DFT results

Ru5Al4Ge (P4/mmm) by DFT (r2SCAN) -> position of the reflectivity dip 590 nm, R at the reflectance dip 24 %
Ca$_{3}$LaZn$_{4}$ (P4/mmm, #123) by DFT (r2SCAN) -> position of the reflectivity dip 660 nm, R at the reflectance dip 57 %
Nb$_{2}$RhPt$_{6}$ (C2/m, #12) by DFT (r2SCAN) -> position of the reflectivity dip 550 nm, R at the reflectance dip 58 %
Mn$_{2}$NiPd$_{5}$ (I4/mmm, #139) by DFT (r2SCAN) -> position of the reflectivity dip 650 nm, R at the reflectance dip 53 %
Co$_{2}$NiAl$_{4}$ (R-3m, #166) by DFT (r2SCAN) -> position of the reflectivity dip 400 nm, R at the reflectance dip 31 %
Ba$_{3}$Pt$_{3}$Zn$_{2}$ (Cmcm, #63) by DFT (r2SCAN) -> position of the reflectivity dip 480 nm, R at the reflectance dip 40 %
ZrTiMo (Imma, #74) by DFT (r2SCAN) -> position of the reflectivity dip 690 nm, R at the reflectance dip 59 %
chromium germanium carbide (R-3m, #166) by DFT (r2SCAN) -> position of the reflectivity dip 530 nm, R at the reflectance dip 50 %
BiNi$_{2}$Te$_{2}$ (P6$_{3}$/mmc, #194) by r²SCAN+rVV10 -> position of the reflectivity dip 520 nm, R at the reflectance dip 53 %
SrLaIn$_{6}$ (Pmm2, #25) by DFT (r2SCAN) -> position of the reflectivity dip 420 nm, R at the reflectance dip 61 %
Sc$_{3}$Pd$_{2}$PtGa$_{3}$ (P-62m, #189) by DFT (r2SCAN) -> position of the reflectivity dip 440 nm, R at the reflectance dip 44 %
PtZn2Al6 (Immm) by DFT (r2SCAN) -> position of the reflectivity dip 680 nm, R at the reflectance dip 35 %
TiSeS (P2/m, #10) by r²SCAN+rVV10 -> position of the reflectivity dip 440 nm, R at the reflectance dip 26 %
LaNi2GeAs (P4/nmm) by DFT (r2SCAN) -> position of the reflectivity dip 670 nm, R at the reflectance dip 42 %
NbAl (P2$_{1}$/m, #11) by DFT (r2SCAN) -> position of the reflectivity dip 520 nm, R at the reflectance dip 50 %
BaAu$_{2}$In (Pnma, #62) by DFT (r2SCAN) -> position of the reflectivity dip 460 nm, R at the reflectance dip 45 %